Simulation summary

r2SCAN+rVV10 predicts that MgHg2Te2S (Cmc21) has a V/N of 30.5 Å³ per atom.
r²SCAN gives Li24CrNb7O28 (#1) a V/N of 9.7 Å³ per atom.
HSE06 gives Y2CrSbO7 (#74) a V/N of 11.9 Å³ per atom.
r2SCAN+U gives ScMo2O6 (#4) a V/N of 11.6 Å³ per atom.
r2SCAN+rVV10 predicts that Cu2MgSnSe4 (I-42m) has a V/N of 23.7 Å³ per atom.
r²SCAN predicts that Li2ZnSnS4 (#7) has a V/N of 21.4 Å³ per atom.
r²SCAN predicts that RbCdHfF7 (#63) has a V/N of 16.0 Å³ per atom.
r2SCAN+rVV10 predicts that Sr3WN4 (#15) has a V/N of 18.7 Å³ per atom.